DFT results

At the PBEsol level, substitutional Sc on the W site in vacancy-ordered double perovskite Cs2WCl6 [Fm-3m] (substitution level 1/4) shows a lattice constant a of 10.21 Å, a mean distance from the doped site to its 6 nearest neighbours of 2.482 Å and a change in volume per atom of 2.321 %. At the r²SCAN level, LaZnSbS [P4/nmm] shows a lattice constant a of 4.629 Å and a lattice constant c of 9.566 Å. At the PBE level, AlCu [R-3m] shows a lattice constant a of 2.789 Å and a lattice constant c of 12.37 Å. According to PBE, substitutional N on the Ge site in cubic Si4GeC3 [P-43m] (substitution level 1/4) has a lattice constant a of 4.593 Å, a mean distance from the doped site to its 4 nearest neighbours of 1.940 Å and a change in volume per atom of -5.807 %. According to r²SCAN, As substituting for Sn in Au2In3Sn [R3m] (1 in 4) has a lattice constant a of 4.651 Å, a lattice constant c of 22.88 Å, a mean distance from the doped site to its 4 nearest neighbours of 2.834 Å and a change in volume per atom of -1.249 %. According to PBEsol, tetragonal SiGe5 [I-4m2] has a lattice constant a of 3.996 Å and a lattice constant c of 16.86 Å. At the PBEsol level, a (110) film of NaI (about 11 Å thick) shows a lattice constant a of 4.529 Å, a lattice constant b of 6.405 Å, a mean distance to the nearest neighbour of 3.127 Å and a height between the outermost atoms of 9.146 Å. According to r²SCAN, substitutional Zn on the Al site (next to 8 Al and 4 Nb) in tetragonal intermetallic TiNbAl6 [P4/mmm] (substitution level 1/24) has a lattice constant a of 3.822 Å, a lattice constant c of 8.589 Å, a mean distance from the doped site to its 12 nearest neighbours of 2.819 Å and a change in volume per atom of 0.029 %. According to PBEsol, substitutional S on the As site (next to 2 Cd and 2 Sb) in orthorhombic Cd2SbTaAs4 [Pmm2] (substitution level 1/16) has a lattice constant a of 4.219 Å, a lattice constant b of 8.616 Å, a lattice constant c of 5.971 Å and a change in volume per atom of -2.113 %. According to PBEsol, N substituting for C in Zr2InC MAX phase [P63/mmc] (1 in 8) has a lattice constant a of 3.327 Å, a lattice constant c of 14.87 Å, a mean distance from the doped site to its 6 nearest neighbours of 2.267 Å and a change in volume per atom of -0.639 %. According to r²SCAN, trigonal Sn3Si5C4Ge4 [P3m1] has a lattice constant a of 3.656 Å and a lattice constant c of 24.52 Å. At the PBEsol level, a (110) thin film of intermetallic FePt (roughly 11 Å in thickness, corresponding to a {100} face of the cubic parent) shows a lattice constant a of 3.721 Å, a lattice constant b of 3.794 Å, a mean distance to the nearest neighbour of 2.619 Å and a height between the outermost atoms of 9.430 Å.